Simulation summary

With harmonic transition-state theory on optB88-vdW//rev-vdW-DF2, we obtain for CH₃NH₂(ads) → CH₃NH(ads) + H(ads) on the Ir(111) surface (remark: the same calculation in rev-vdW-DF2 missed its lab check on barriers) a log10 of the forward rate constant in s⁻¹ (200 °C) of 2.2, a log10 of the forward rate constant in s⁻¹ (300 °C) of 4.1, a log10 of the forward rate constant in s⁻¹ (400 °C) of 5.5, a log10 of the backward rate constant in s⁻¹ (300 °C, per site at unit coverages) of 6.0 and a log10 of the reaction probability per collision from the gas (300 °C) of -0.5.
With harmonic transition-state theory on r2SCAN+rVV10//rev-vdW-DF2, we obtain for loss of one H atom from adsorbed SiH₃F to the surface, forming SiH₂F* and H*, on Si-terminated NbSi₂(10-12) (remark: the same calculation in rev-vdW-DF2 missed its lab check on barriers) a log10 of the forward rate constant in s⁻¹ (200 °C) of 12.9, a log10 of the forward rate constant in s⁻¹ (300 °C) of 13.0, a log10 of the forward rate constant in s⁻¹ (400 °C) of 13.0, a log10 of the backward rate constant in s⁻¹ (300 °C, per site at unit coverages) of 9.1 and a log10 of the reaction probability per collision from the gas (300 °C) of 0.0.
Calculations on the reaction N2* → 2 N* on Si-terminated C54-TiSi2(111) with harmonic transition-state theory on RPBE//rev-vdW-DF2 yield a log10 of the forward rate constant in s⁻¹ (200 °C) of -0.5, a log10 of the forward rate constant in s⁻¹ (300 °C) of 1.6, a log10 of the forward rate constant in s⁻¹ (400 °C) of 3.1, a log10 of the backward rate constant in s⁻¹ (300 °C, per site at unit coverages) of -10.4 and a log10 of the reaction probability per collision from the gas (300 °C) of -15.0.
Calculations on SiICH₃* → SiCH₃* + I* on Si-terminated TiSi(210) (b < c < a) with harmonic transition-state theory on r2SCAN+rVV10//rev-vdW-DF2 (remark: the same calculation in rev-vdW-DF2 missed its lab check on barriers) yield a log10 of the forward rate constant in s⁻¹ (200 °C) of 10.7, a log10 of the forward rate constant in s⁻¹ (300 °C) of 11.1, a log10 of the forward rate constant in s⁻¹ (400 °C) of 11.3 and a log10 of the backward rate constant in s⁻¹ (300 °C, per site at unit coverages) of 13.0.
Calculations on the dissociation step *CH₃N(CH)CH → *CH₃NCH + *CH on the (110) facet of Mo with harmonic transition-state theory on optB88-vdW//rev-vdW-DF2 (remark: the same calculation in rev-vdW-DF2 missed its lab check on barriers) yield a log10 of the forward rate constant in s⁻¹ (200 °C) of 7.1, a log10 of the forward rate constant in s⁻¹ (300 °C) of 8.3, a log10 of the forward rate constant in s⁻¹ (400 °C) of 9.1 and a log10 of the backward rate constant in s⁻¹ (300 °C, per site at unit coverages) of -6.9.
With harmonic transition-state theory on rev-vdW-DF2, we obtain for loss of one H atom from adsorbed CH₃CHCH₂ to the surface, forming CH₂CHCH₂* and H*, on Si-terminated CoSi₂(111) (remark: this method missed its lab check on barriers) a log10 of the forward rate constant in s⁻¹ (200 °C) of 7.6, a log10 of the forward rate constant in s⁻¹ (300 °C) of 8.7, a log10 of the forward rate constant in s⁻¹ (400 °C) of 9.4, a log10 of the backward rate constant in s⁻¹ (300 °C, per site at unit coverages) of 7.4 and a log10 of the reaction probability per collision from the gas (300 °C) of -3.7.
Calculations on the reaction AlH(CH3)F* → Al(CH3)F* + H* on Al-terminated Al3Ta(110) with harmonic transition-state theory on r2SCAN+rVV10//rev-vdW-DF2 (remark: the same calculation in rev-vdW-DF2 missed its lab check on barriers) yield a log10 of the forward rate constant in s⁻¹ (200 °C) of 6.5, a log10 of the forward rate constant in s⁻¹ (300 °C) of 7.8, a log10 of the forward rate constant in s⁻¹ (400 °C) of 8.8 and a log10 of the reaction probability per collision from the gas (300 °C) of 0.0.
With harmonic transition-state theory on RPBE//rev-vdW-DF2, we obtain for the formation of Ti(N(CH₃)₂)2Cl* and Al(CH₃)₂Cl₂* from Ti(N(CH₃)₂)2Cl₂* and Al(CH₃)₂Cl* on the Al termination of γ-TiAl(110) (remark: may include the slab's own magnetism; close to its periodic image, so may depend on the cell's size; further bonds break past the saddle) a log10 of the forward rate constant in s⁻¹ (200 °C, per site at unit coverages) of 1.3, a log10 of the forward rate constant in s⁻¹ (300 °C, per site at unit coverages) of 3.3, a log10 of the forward rate constant in s⁻¹ (400 °C, per site at unit coverages) of 4.7 and a log10 of the backward rate constant in s⁻¹ (300 °C, per site at unit coverages) of -1.2.
With harmonic transition-state theory on RPBE//rev-vdW-DF2, we obtain for CH₂NH₂(ads) → CHNH₂(ads) + H(ads) on the Ru(10-11) surface a log10 of the forward rate constant in s⁻¹ (200 °C) of 10.2, a log10 of the forward rate constant in s⁻¹ (300 °C) of 10.7, a log10 of the forward rate constant in s⁻¹ (400 °C) of 11.1 and a log10 of the backward rate constant in s⁻¹ (300 °C, per site at unit coverages) of 7.1.
Calculations on the reaction Rh(acac)2* + H* → Rh(acac)* + Hacac* on Al/Rh-terminated RhAl(110) (Hacac: acetylacetone (enol), acac: acetylacetonate) with harmonic transition-state theory on rev-vdW-DF2 (remark: this method missed its lab check on barriers; the barrier may be far too high, as the path may not begin at the reactant's lowest pose; only an estimate, as no saddle converged) yield a log10 of the forward rate constant in s⁻¹ (200 °C, per site at unit coverages) of -4.2, a log10 of the forward rate constant in s⁻¹ (300 °C, per site at unit coverages) of -1.1, a log10 of the forward rate constant in s⁻¹ (400 °C, per site at unit coverages) of 1.1 and a log10 of the backward rate constant in s⁻¹ (300 °C, per site at unit coverages) of 1.1.
Calculations on CHCHCHCHCHC(ads) → CHCHCCHCHC(ads) + H(ads) on the Co(0001) surface with harmonic transition-state theory on optB88-vdW//rev-vdW-DF2 (remark: the same calculation in rev-vdW-DF2 missed its lab check on barriers) yield a log10 of the forward rate constant in s⁻¹ (200 °C) of 6.9, a log10 of the forward rate constant in s⁻¹ (300 °C) of 8.1, a log10 of the forward rate constant in s⁻¹ (400 °C) of 9.0 and a log10 of the backward rate constant in s⁻¹ (300 °C, per site at unit coverages) of 7.9.
With harmonic transition-state theory on RPBE//rev-vdW-DF2, we obtain for the reaction AlH(Me-amd)* → AlH* + Me-amd* on Al/Ir-terminated IrAl(110) (Me-amd: N,N'-dimethylacetamidinate) (remark: a bond is so stretched that an adsorbate may be little more than its pieces) a log10 of the forward rate constant in s⁻¹ (200 °C) of -10.8, a log10 of the forward rate constant in s⁻¹ (300 °C) of -7.3 and a log10 of the forward rate constant in s⁻¹ (400 °C) of -4.8.
Calculations on the fragmentation of surface-bound SiIN(CH₃)₂ into N(CH₃)₂ and SiI adsorbates on ZrSi₂(021) (Si as the terminating layer, unit cell edges c < a < b) with harmonic transition-state theory on RPBE//rev-vdW-DF2 yield a log10 of the forward rate constant in s⁻¹ (200 °C) of 6.2, a log10 of the forward rate constant in s⁻¹ (300 °C) of 7.2, a log10 of the forward rate constant in s⁻¹ (400 °C) of 7.9 and a log10 of the backward rate constant in s⁻¹ (300 °C, per site at unit coverages) of 2.8.
Calculations on the elementary step CH₃O* → CH₃* + O* at the N/Ti-terminated (100) surface of TiN with harmonic transition-state theory on optB88-vdW//rev-vdW-DF2 (remark: the same calculation in rev-vdW-DF2 missed its lab check on barriers; a structure isn't fully relaxed) yield a log10 of the forward rate constant in s⁻¹ (200 °C) of -7.0, a log10 of the forward rate constant in s⁻¹ (300 °C) of -3.5, a log10 of the forward rate constant in s⁻¹ (400 °C) of -1.0 and a log10 of the backward rate constant in s⁻¹ (300 °C, per site at unit coverages) of -5.4.
Calculations on the reaction CCC* → C2* + C* on Ni/Si-terminated NiSi(111) with harmonic transition-state theory on RPBE//rev-vdW-DF2 (remark: a much lower path may exist) yield a log10 of the forward rate constant in s⁻¹ (200 °C) of -7.8, a log10 of the forward rate constant in s⁻¹ (300 °C) of -4.0 and a log10 of the forward rate constant in s⁻¹ (400 °C) of -1.4.
With harmonic transition-state theory on rev-vdW-DF2, we obtain for the reaction dmap* + NH3* → Hdmap* + NH2* on Cu(111) (Hdmap: 1-dimethylamino-2-propanol, dmap: 1-dimethylamino-2-propoxide) (remark: this method missed its lab check on barriers) a log10 of the forward rate constant in s⁻¹ (200 °C, per site at unit coverages) of 3.1, a log10 of the forward rate constant in s⁻¹ (300 °C, per site at unit coverages) of 4.6, a log10 of the forward rate constant in s⁻¹ (400 °C, per site at unit coverages) of 5.7 and a log10 of the backward rate constant in s⁻¹ (300 °C, per site at unit coverages) of 11.6.
With harmonic transition-state theory on r2SCAN+rVV10//rev-vdW-DF2, we obtain for decomposition of adsorbed CNH₂ to adsorbed NH₂ and adsorbed atomic carbon on Si-terminated TaSi₂(10-12) (remark: the same calculation in rev-vdW-DF2 missed its lab check on barriers; the surface itself rearranges) a log10 of the forward rate constant in s⁻¹ (200 °C) of 1.0, a log10 of the forward rate constant in s⁻¹ (300 °C) of 3.1, a log10 of the forward rate constant in s⁻¹ (400 °C) of 4.7 and a log10 of the backward rate constant in s⁻¹ (300 °C, per site at unit coverages) of -2.4.
With harmonic transition-state theory on r2SCAN+rVV10//rev-vdW-DF2, we obtain for the reaction Pt(acac)* + H* → Pt* + Hacac* on Si-terminated PtSi(011) (axes b < a < c) (Hacac: acetylacetone (enol), acac: acetylacetonate) (remark: the same calculation in rev-vdW-DF2 missed its lab check on barriers; the barrier may be far too high, as the path may not begin at the reactant's lowest pose) a log10 of the forward rate constant in s⁻¹ (200 °C, per site at unit coverages) of -9.1, a log10 of the forward rate constant in s⁻¹ (300 °C, per site at unit coverages) of -4.9, a log10 of the forward rate constant in s⁻¹ (400 °C, per site at unit coverages) of -1.9 and a log10 of the backward rate constant in s⁻¹ (300 °C, per site at unit coverages) of 6.0.
Calculations on the reaction SiCl4* → SiCl3* + Cl* on Ru/Si-terminated CsCl-type RuSi(110) with harmonic transition-state theory on optB88-vdW//rev-vdW-DF2 (remark: the same calculation in rev-vdW-DF2 missed its lab check on barriers; DFT didn't follow the whole path) yield a log10 of the forward rate constant in s⁻¹ (200 °C) of 4.8, a log10 of the forward rate constant in s⁻¹ (300 °C) of 6.1, a log10 of the forward rate constant in s⁻¹ (400 °C) of 7.0, a log10 of the backward rate constant in s⁻¹ (300 °C, per site at unit coverages) of -2.4 and a log10 of the reaction probability per collision from the gas (300 °C) of -5.5.
With harmonic transition-state theory on RPBE//rev-vdW-DF2, we obtain for the reaction MoH(Cp)* → MoH* + (Cp)* on Si-terminated tetragonal MoSi2(112) (remark: no saddle, and the path may rise further) a log10 of the forward rate constant in s⁻¹ (200 °C) of -4.2, a log10 of the forward rate constant in s⁻¹ (300 °C) of -1.3 and a log10 of the forward rate constant in s⁻¹ (400 °C) of 0.7.
With harmonic transition-state theory on optB88-vdW//rev-vdW-DF2, we obtain for the surface reaction Rh(CH₂CHCH₂)(CO)₂* + O* ⟶ Rh(CH₂CHCH₂)(CO)* + CO₂* on the Rh(111) slab (remark: the same calculation in rev-vdW-DF2 missed its lab check on barriers; the path may rise further; only an estimate, as no saddle converged) a log10 of the forward rate constant in s⁻¹ (200 °C, per site at unit coverages) of -4.9, a log10 of the forward rate constant in s⁻¹ (300 °C, per site at unit coverages) of -1.8, a log10 of the forward rate constant in s⁻¹ (400 °C, per site at unit coverages) of 0.4 and a log10 of the backward rate constant in s⁻¹ (300 °C, per site at unit coverages) of 2.8.
With harmonic transition-state theory on optB88-vdW//rev-vdW-DF2, we obtain for the reaction TiF₄* + AlCl₃* → AlCl₃F* + TiF₃* on the Al-terminated Al₃Ti(110) surface (remark: the same calculation in rev-vdW-DF2 missed its lab check on barriers) a log10 of the forward rate constant in s⁻¹ (200 °C, per site at unit coverages) of 2.6, a log10 of the forward rate constant in s⁻¹ (300 °C, per site at unit coverages) of 4.4, a log10 of the forward rate constant in s⁻¹ (400 °C, per site at unit coverages) of 5.6 and a log10 of the backward rate constant in s⁻¹ (300 °C, per site at unit coverages) of 12.0.
Calculations on the reaction SiF2N(CH3)2* → N(CH3)2* + SiF2* on Co/Si-terminated CoSi(100) with harmonic transition-state theory on r2SCAN+rVV10//rev-vdW-DF2 (remark: the same calculation in rev-vdW-DF2 missed its lab check on barriers; the slab's lower magnetic state isn't used) yield a log10 of the forward rate constant in s⁻¹ (200 °C) of 3.5, a log10 of the forward rate constant in s⁻¹ (300 °C) of 5.3, a log10 of the forward rate constant in s⁻¹ (400 °C) of 6.5 and a log10 of the backward rate constant in s⁻¹ (300 °C, per site at unit coverages) of 10.3.
With harmonic transition-state theory on r2SCAN+rVV10//rev-vdW-DF2, we obtain for loss of one H atom from adsorbed CNH to the surface, forming CN* and H*, on Si-terminated Mo₅Si₃(110) (remark: the same calculation in rev-vdW-DF2 missed its lab check on barriers) a log10 of the forward rate constant in s⁻¹ (200 °C) of 6.4, a log10 of the forward rate constant in s⁻¹ (300 °C) of 7.5, a log10 of the forward rate constant in s⁻¹ (400 °C) of 8.4 and a log10 of the backward rate constant in s⁻¹ (300 °C, per site at unit coverages) of 2.7.
With harmonic transition-state theory on optB88-vdW//rev-vdW-DF2, we obtain for the reaction Mo(N(CH3)2)4(NH2)* → Mo(N(CH3)2)3(NH2)* + N(CH3)2* on Mo/N-terminated β-Mo2N(001) (remark: the same calculation in rev-vdW-DF2 missed its lab check on barriers) a log10 of the forward rate constant in s⁻¹ (200 °C) of 11.3, a log10 of the forward rate constant in s⁻¹ (300 °C) of 11.5, a log10 of the forward rate constant in s⁻¹ (400 °C) of 11.7 and a log10 of the backward rate constant in s⁻¹ (300 °C, per site at unit coverages) of 1.4.
Calculations on the reaction Ni(iPr-dad)* → Ni(CH3CH(CH3)NCHCNCH(CH3)CH3)* + H* on Si-terminated NiSi2(111) (iPr-dad: 1,4-diisopropyl-1,4-diazabutadiene) with harmonic transition-state theory on optB88-vdW//rev-vdW-DF2 (remark: the same calculation in rev-vdW-DF2 missed its lab check on barriers) yield a log10 of the forward rate constant in s⁻¹ (200 °C) of 3.6, a log10 of the forward rate constant in s⁻¹ (300 °C) of 5.4, a log10 of the forward rate constant in s⁻¹ (400 °C) of 6.7 and a log10 of the backward rate constant in s⁻¹ (300 °C, per site at unit coverages) of 7.0.
With harmonic transition-state theory on rev-vdW-DF2, we obtain for H elimination from adsorbed cyclo[CH(SiH)CHCHCHCH] to adsorbed cyclo[CH(Si)CHCHCHCH] plus adsorbed H on the Si-terminated Mo₃Si(110) surface (remark: this method missed its lab check on barriers) a log10 of the forward rate constant in s⁻¹ (200 °C) of 10.7, a log10 of the forward rate constant in s⁻¹ (300 °C) of 11.1 and a log10 of the forward rate constant in s⁻¹ (400 °C) of 11.5.